Simulation summary

B19 AuTi martensite | r²SCAN (remark: doubtful) | arithmetic mean of the Voigt and Reuss shear moduli 54.98 GPa | VRH Young's modulus 146.6 GPa | VRH Poisson's ratio 0.333 | longitudinal sound velocity vl (polycrystalline) 4.264 km/s | isotropic aggregate VS 2.135 km/s | Debye temperature from elastic constants 278.1 K
HgCdP4 (F222) | PET-OMAD-S (machine-learned potential) | arithmetic mean of the Voigt and Reuss shear moduli 24.09 GPa | VRH Young's modulus 62.18 GPa | highest Γ-point phonon frequency of the simulation cell 450.5 cm^-1 | VRH Poisson's ratio 0.290 | longitudinal sound velocity vl (polycrystalline) 3.839 km/s | isotropic aggregate VS 2.086 km/s
BiHfSb (Pma2), (2+2) SL | PET-MAD-S 1.6 (machine-learned potential) | arithmetic mean of the Voigt and Reuss shear moduli 27.57 GPa | VRH Young's modulus 74.58 GPa | VRH Poisson's ratio 0.353 | longitudinal sound velocity vl (polycrystalline) 3.322 km/s | isotropic aggregate VS 1.584 km/s | Debye temperature from elastic constants 179.8 K
ZnMgO2 (P3m1), (2+2) SL | r²SCAN | arithmetic mean of the Voigt and Reuss shear moduli 46.44 GPa | VRH Young's modulus 125.2 GPa | VRH Poisson's ratio 0.347 | longitudinal sound velocity vl (polycrystalline) 6.815 km/s | isotropic aggregate VS 3.295 km/s | Debye temperature from elastic constants 484.2 K
Y2SnGe (Amm2), 1 + 1 superlattice | PET-MAD-S 1.6 (machine-learned potential) | arithmetic mean of the Voigt and Reuss shear moduli 44.79 GPa | VRH Young's modulus 109.5 GPa | highest Γ-point phonon frequency of the simulation cell 189.6 cm^-1 | VRH Poisson's ratio 0.223 | longitudinal sound velocity vl (polycrystalline) 4.559 km/s | isotropic aggregate VS 2.723 km/s
CdAgCuAuSc4 (R3m), (1+1) SL | SevenNet-0 (machine-learned potential) | arithmetic mean of the Voigt and Reuss shear moduli 10.76 GPa | VRH Young's modulus 30.90 GPa | highest Γ-point phonon frequency of the simulation cell 175.7 cm^-1 | VRH Poisson's ratio 0.436 | longitudinal sound velocity vl (polycrystalline) 3.724 km/s | isotropic aggregate VS 1.252 km/s
AgCuCdSnS4 (I-4) | MACE-MPA-0 (machine-learned potential) | arithmetic mean of the Voigt and Reuss shear moduli 17.08 GPa | VRH Young's modulus 46.23 GPa | elastic stiffness c11 63.30 GPa | elastic stiffness c12 43.70 GPa | elastic stiffness c13 47.87 GPa | elastic stiffness c33 70.16 GPa
NbS2H (R3m) | HSE06+D3(BJ) | arithmetic mean of the Voigt and Reuss shear moduli 50.66 GPa | VRH Young's modulus 123.6 GPa | elastic stiffness c11 271.7 GPa | elastic stiffness c12 79.54 GPa | elastic stiffness c13 12.36 GPa | elastic stiffness c33 71.02 GPa
Pb4Cd2Se3S3 (Pmmm), 1 + 1 superlattice | GGA-PBEsol | arithmetic mean of the Voigt and Reuss shear moduli 25.50 GPa | VRH Young's modulus 67.12 GPa | VRH Poisson's ratio 0.316 | longitudinal sound velocity vl (polycrystalline) 3.521 km/s | isotropic aggregate VS 1.825 km/s | Debye temperature from elastic constants 207.8 K
IrCoLiSi (R-3m), (2+2) SL | SevenNet-0 (machine-learned potential) | arithmetic mean of the Voigt and Reuss shear moduli 58.67 GPa | VRH Young's modulus 158.9 GPa | VRH Poisson's ratio 0.355 | longitudinal sound velocity vl (polycrystalline) 5.040 km/s | isotropic aggregate VS 2.392 km/s | Debye temperature from elastic constants 354.1 K
SnNb2SiAs2 (P-4m2), (1+1) SL | PET-OMat-S (machine-learned potential) | arithmetic mean of the Voigt and Reuss shear moduli 73.36 GPa | VRH Young's modulus 184.2 GPa | highest Γ-point phonon frequency of the simulation cell 366.2 cm^-1 | VRH Poisson's ratio 0.255 | longitudinal sound velocity vl (polycrystalline) 5.529 km/s | isotropic aggregate VS 3.170 km/s
Hf2CuPd (Pmm2), 3 + 3 superlattice | PET-OMAD-S (machine-learned potential) | arithmetic mean of the Voigt and Reuss shear moduli 58.54 GPa | VRH Young's modulus 153.2 GPa | VRH Poisson's ratio 0.309 | longitudinal sound velocity vl (polycrystalline) 4.064 km/s | isotropic aggregate VS 2.138 km/s | Debye temperature from elastic constants 276.4 K
ZnAuPt2 (P4/mmm) | PET-MAD-S 1.6 (machine-learned potential) | arithmetic mean of the Voigt and Reuss shear moduli 62.97 GPa | VRH Young's modulus 168.9 GPa | elastic stiffness c11 233.6 GPa | elastic stiffness c12 130.6 GPa | elastic stiffness c13 157.4 GPa | elastic stiffness c33 249.1 GPa
ZrSnSi2O8 (I-4), 1 + 1 superlattice | rigid-ion Morse (force field) | arithmetic mean of the Voigt and Reuss shear moduli 112.9 GPa | VRH Young's modulus 291.6 GPa | highest Γ-point phonon frequency of the simulation cell 914.6 cm^-1 | VRH Poisson's ratio 0.291 | longitudinal sound velocity vl (polycrystalline) 8.367 km/s | isotropic aggregate VS 4.543 km/s
YScN2 (P4/mmm), 1 + 1 superlattice | PET-OMat-S (machine-learned potential) | arithmetic mean of the Voigt and Reuss shear moduli 130.3 GPa | VRH Young's modulus 311.3 GPa | VRH Poisson's ratio 0.195 | longitudinal sound velocity vl (polycrystalline) 8.228 km/s | isotropic aggregate VS 5.065 km/s | Debye temperature from elastic constants 703.4 K
AuPtTaMg (P4mm), (3+3) SL | MACE-MPA-0 (machine-learned potential) | arithmetic mean of the Voigt and Reuss shear moduli 57.11 GPa | VRH Young's modulus 150.4 GPa | VRH Poisson's ratio 0.317 | longitudinal sound velocity vl (polycrystalline) 3.801 km/s | isotropic aggregate VS 1.969 km/s | Debye temperature from elastic constants 256.0 K